Calculated properties

Crystal & Symmetry & Case & Method & Remark & Result \\
\hline
CH$_{3}$C(C)C(C)(CH$_{3}$)O* on Ru(0001) & - & - & rev-vdW-DF2 & this method missed its lab check & ΔE$_{f}$ (vs. CH$_{4}$(g), H$_{2}$O(g), H$_{2}$(g)) 5.09 eV \\
O interstitial defect in amorphous InGaZnO$_{4}$ & - & site forming a peroxide O–O dimer in charge state 0, first O bound to Ga (1.95, 2.16 Å), second to Zn (1.99 Å) and Ga (2.03 Å), Fermi energy at the conduction band edge, with respect to ½O$_{2}$ & DFT-r2SCAN & a learned potential made the glass; not checked against measurements, and a related check on crystals missed; one site in one model; includes a lasting rearrangement of the glass & E^f (q = -2) -0.56 eV \\
SiH3 adsorbed on Mo(110) precovered with 7.1 F per nm² & - & 1.12 nm² cell & rev-vdW-DF2 & this method missed its lab check on clean surfaces; the layer rearranges into a higher form than its reference, and a lower one may exist; an adsorbed state may be short-lived & formation energy w.r.t. SiH$_{4}$(g) + H$_{2}$(g) -1.59 eV; adsorption energy penalty vs. the clean surface (positive = weaker binding) 0.52 eV \\
tetragonal Al$_{2}$Cu & I4/mcm, No. 140 & neutral Al vacancy defect (Vac$_{Al}$) & optB86b-vdW on r2SCAN geometries & not checked against measurements & formation energy with μ_Al = E$_{bulk}$(Al) 1.39 eV \\
AlClF on the Al/Ni-terminated (110) surface of NiAl & - & - & RPBE//rev-vdW-DF2 & the same calculation in rev-vdW-DF2 missed its lab check & formation energy referenced to solid Al and gas-phase HCl, HF and H$_{2}$ -3.11 eV \\
atomic Co adsorbate on the CoSi$_{2}$(111) surface with Si termination & - & - & optB88-vdW//rev-vdW-DF2 & the same calculation in rev-vdW-DF2 missed its lab check & ΔE$_{f}$ (reference: Co(s)) -0.21 eV \\
(N$_{2}$)_i in a-InGaO (In:Ga = 1:1) & - & at a site beside a void where it rests at charge 0 as an N2 molecule, with N bonded to In at 2.44 Å, and N bonded to In at 2.47 Å, Fermi level at the conduction band minimum, against N2 gas & HSE06 (relaxed in HSE06) & a learned potential made the glass; not checked against measurements; without dispersion; one site in one model; includes a lasting rearrangement of the glass & E^f (q = 0) 2.30 eV \\
CH3C(CH)NCHCH adsorbed on Ni/Si-terminated NiSi(010) (axes b < a < c) & - & - & rev-vdW-DF2 & this method missed its lab check & ΔE$_{f}$ (vs. CH$_{4}$(g), NH$_{3}$(g), H$_{2}$(g)) 4.38 eV \\
an interstitial O2 molecule in amorphous In-Ga-Zn oxide (In:Ga:Zn = 3:1:1) & - & at a site beside a void where it rests at charge 0 as a triplet O2 molecule, with O bonded to In at 2.59 Å, and O bonded to no metal, Fermi level at the conduction band minimum, against O2 gas & DFT-r2SCAN & a learned potential made the glass; not checked against measurements, and a related check on crystals missed; without dispersion; one site in one model & E^f (q = 0) 0.72 eV \\
CH$_{2}$CH$_{2}$CHC* on Rh(211) & - & - & optB88-vdW//rev-vdW-DF2 & the same calculation in rev-vdW-DF2 missed its lab check & formation energy w.r.t. CH$_{4}$(g) + H$_{2}$(g) 3.00 eV \\
atomic H adsorbed on Co/Si-terminated CoSi(100) precovered with 20.5 Co per nm² & - & slab area 1.17 × 10⁻¹⁴ cm² per cell & optB88-vdW//rev-vdW-DF2 & the same calculation in rev-vdW-DF2 missed its lab check on clean surfaces & formation energy relative to H$_{2}$(g) -0.55 eV; adsorption energy penalty vs. the clean surface (positive = weaker binding) -0.36 eV \\
interstitial fluorine in amorphous indium gallium oxide (In:Ga = 1:2) & - & site occupied as fluoride at defect charge -1, F sitting 2.11 and 2.46 Å from two In cations and 2.12 Å from one Ga, electron chemical potential at the CBM, ½F$_{2}$ reference state & DFT-r2SCAN & a learned potential made the glass; not checked against measurements; one site in one model & E^f (q = -1) -3.27 eV \\
CH$_{3}$NCH(O)O* on Cu(111) & - & - & RPBE//rev-vdW-DF2 & the same calculation in rev-vdW-DF2 missed its lab check; some starts fell apart, so it may be short-lived & formation energy (gas-phase reference states: CH$_{4}$, NH$_{3}$, H$_{2}$O, H$_{2}$) 5.96 eV \\
Sc(CH3)I2 adsorbed on Al/Sc-terminated Al3Sc(111) & - & - & optB88-vdW//rev-vdW-DF2 & the same calculation in rev-vdW-DF2 missed its lab check & formation energy referenced to solid Sc and gas-phase CH$_{4}$, HI and H$_{2}$ -5.16 eV \\
V_O near the a-Al$_{2}$O$_{3}$/a-InGaZnO$_{4}$ interface & - & d = 2.0 Å from interface 2 into a-Al$_{2}$O$_{3}$, local coordination 2 × Al, E$_{F}$ = E$_{V}$ (a-InGaZnO$_{4}$), μ ref. O$_{2}$ molecule & DFT-r2SCAN & one site in one model; not converged with the cell's size; a lower structure may be missing; not checked against measurements & defect formation energy E$_{f}$ for q = +2 0.20 eV \\
one N atom replacing one O atom in amorphous In-Ga oxide (In:Ga atomic ratio 3:1) & - & in place of an O atom that was bonded to Ga at 1.81 and 1.99 Å and In at 2.10 Å, Fermi level at the bottom of the conduction band, with 1/2 N$_{2}$ and 1/2 O$_{2}$ as references & DFT-HSE06 & a learned potential made the glass; not checked against measurements, and a related check on crystals missed; one site in one model; includes a lasting rearrangement of the glass & E^f (q = -1) 3.96 eV \\
interstitial fluorine in amorphous indium gallium oxide (In:Ga = 1:5) & - & site where it relaxes to a fluoride ion in the -1 charge state, F coordinated to Ga (1.95 Å) and In (2.30 Å), Fermi level at the CBM, relative to ½F$_{2}$ & DD-PBE0 & a learned potential made the glass; not checked against measurements; one site in one model & E^f (q = -1) -3.95 eV \\
adsorbed SiH$_{3}$SiH on the Si termination of C49-TiSi$_{2}$(021) (indexed with a < c < b) & - & - & optB88-vdW//rev-vdW-DF2 & the same calculation in rev-vdW-DF2 missed its lab check & formation energy w.r.t. SiH$_{4}$(g) + H$_{2}$(g) -0.70 eV \\
V_O+2H complex in a-GaZnO (Ga:Zn = 1:2) & - & site average, E$_{F}$ at the conduction-band edge, referenced to ½O$_{2}$ and ½H$_{2}$ & DFT-HSE06 & a learned potential made the glass; not checked against measurements & E^f (q = +2) 3.73 eV; E^f (q = 0) 3.63 eV \\
Mo((CH3)3CN)2(HN(CH3)2)(N(CH3)2)(NH) adsorbed on Mo/N-terminated β-Mo2N(001) & - & - & rev-vdW-DF2 & this method missed its lab check & formation energy referenced to solid Mo and gas-phase CH$_{4}$, NH$_{3}$ and H$_{2}$ 5.36 eV \\
O vacancy near the interface of a SiO$_{2}$ layer on the polar faces of GaN & - & interface 1 between GaN (Ga face, (0001)) and amorphous SiO$_{2}$, 5.8 Å into the SiO$_{2}$, 2 Si nearest neighbours, E$_{F}$ at VBM (GaN), with respect to O$_{2}$ molecules & DFT-r2SCAN & one site in one model; not converged with the cell's size; not checked against measurements & defect formation energy E$_{f}$ for q = +2 2.51 eV \\
SiHCl$_{2}$_ad on the Si termination of tetragonal MoSi$_{2}$(112) already bearing Mo adatoms at an areal density of 19.4 nm⁻² & - & slab area 1.24 × 10⁻¹⁴ cm² per cell & r2SCAN+rVV10//rev-vdW-DF2 & the same calculation in rev-vdW-DF2 missed its lab check on clean surfaces; a pose with a barely broken bond is lower; an adsorbed state may be short-lived & ΔE$_{f}$ (vs. HCl(g), SiH$_{4}$(g), H$_{2}$(g)) -4.62 eV \\
O-vacancy defect near the interface of an amorphous SiO$_{2}$ film on amorphous InGaZnO$_{4}$ (model #2) & - & d = 2.9 Å from interface 1 into a-SiO$_{2}$, local coordination 2 × Si, E$_{F}$ = E$_{V}$ (a-InGaZnO$_{4}$), μ ref. O$_{2}$ molecule & DFT-HSE06 & one site in one model; includes a wider rearrangement of the stack; not converged with the cell's size; not checked against measurements & defect formation energy E$_{f}$ for q = +2 -1.11 eV \\
CH$_{3}$CH(CH$_{2}$)CH$_{3}$ adsorbed on Al-terminated γ-TiAl(110) & - & - & rev-vdW-DF2 & this method missed its lab check & formation energy w.r.t. CH$_{4}$(g) + H$_{2}$(g) 2.36 eV \\